Calculated properties

rearranged form of amorphous SiO2 with F, one impact of a neutral 5 eV O atom, incident along the normal, aimed at a point 0.1 Å from the highest Si atom, on a line that passes 0.89 Å from F 0.8 Å above the top and 0.10 Å from Si 0.4 Å below the top, slab at 0 K, depths below the host's highest atom, negative above it by r2SCAN molecular dynamics (remark: one trajectory, not a mean; a learned potential made the glass) => depth of the projectile (at 66.5 fs) -0.82 Å, depth of the projectile (at 92.8 fs) -0.48 Å, depth of the projectile (at 118.5 fs) -0.41 Å, depth of the projectile (at 156.3 fs) -0.60 Å, depth of the projectile (at 198.7 fs) -0.23 Å
initially bare TiN(100), after 2.8 exchanges per nm² of N for 3 Cl, one impact of a neutral 25 eV Ar atom, incident along the normal, aimed at a point 0.1 Å from the highest Ti atom, on a line that passes 0.10 Å from Ti at the top and 0.09 Å from N 1.9 Å below the top, slab at 0 K, depths below the host's highest atom, negative above it by r2SCAN molecular dynamics (remark: one trajectory, not a mean) => depth of the projectile (at 48.5 fs) -1.71 Å, depth of the projectile (at 64.8 fs) -2.33 Å, depth of the projectile (at 81.5 fs) -2.99 Å, depth of the projectile (at 98.2 fs) -3.65 Å, depth of the projectile (at 115.1 fs) -4.31 Å, depth of the projectile (at 131.9 fs) -4.97 Å